C22H36N4O8 (space group P-1) was studied in r2SCAN+rVV10, where its number of electrons in occupied 2p states per N atom equals 3.6 and its occupied N 2p band center relative to the valence band maximum equals -6.60 eV.
Rb2Ge4O7 (space group P-3m1) was studied in r2SCAN meta-GGA, where its number of electrons in occupied 2p states per O atom equals 5.1 and its occupied O 2p band center relative to the valence band maximum equals -3.40 eV.
Li2Hg2IrO6 (space group C2/m) was studied in r2SCAN meta-GGA, where its number of electrons in occupied 5d states per Hg atom equals 9.7, its occupied Hg 5d band center relative to the valence band maximum equals -7.06 eV, its number of electrons in occupied 5d states per Ir atom equals 6.1, its occupied Ir 5d band center relative to the valence band maximum equals -5.03 eV, its number of electrons in occupied 2p states per O atom equals 5.0 and its occupied O 2p band center relative to the valence band maximum equals -3.48 eV.
La2Cu15Al2 (space group R-3m) was studied in r2SCAN meta-GGA, where its number of electrons in occupied 5d states per La atom equals 2.5, its centre of gravity of the occupied La 5d states with respect to the Fermi energy equals -2.59 eV, its number of electrons in occupied 4f states per La atom equals 0.2, its centre of gravity of the occupied La 4f states with respect to the Fermi energy equals -2.27 eV, its number of electrons in occupied 3d states per Cu atom equals 9.7 and its centre of gravity of the occupied Cu 3d states with respect to the Fermi energy equals -3.19 eV.
Within r2SCAN+rVV10, ordered CoTeBr0.5Cl0.5 (space group Pmm2) is found to have a number of electrons in occupied 4p states per Br atom of 5.4, a centre of gravity of the occupied Br 4p states with respect to the Fermi energy of -3.01 eV, a number of electrons in occupied 3p states per Cl atom of 5.5 and a centre of gravity of the occupied Cl 3p states with respect to the Fermi energy of -3.46 eV.
Within r2SCAN+rVV10, RbNaPaBr6 (space group P-31c) is found to have a number of electrons in occupied 4p states per Rb atom of 6.0, an occupied Rb 4p band center relative to the valence band maximum of -11.11 eV, a number of electrons in occupied 6d states per Pa atom of 2.2, a number of electrons in occupied 5f states per Pa atom of 1.8, an occupied Pa 5f band center relative to the valence band maximum of -1.30 eV and a number of electrons in occupied 4p states per Br atom of 5.4.
Within r2SCAN meta-GGA, Ba2LaPt (space group P4/nmm) is found to have a number of electrons in occupied 5p states per Ba atom of 6.0, a centre of gravity of the occupied Ba 5p states with respect to the Fermi energy of -14.78 eV, a number of electrons in occupied 5d states per La atom of 2.0, a centre of gravity of the occupied La 5d states with respect to the Fermi energy of -2.71 eV, a number of electrons in occupied 4f states per La atom of 0.2 and a centre of gravity of the occupied La 4f states with respect to the Fermi energy of -2.70 eV.
Ni4ZnSb (space group C2/m) was studied in r2SCAN meta-GGA, where its number of electrons in occupied 5p states per Sb atom equals 3.7 and its centre of gravity of the occupied Sb 5p states with respect to the Fermi energy equals -5.39 eV.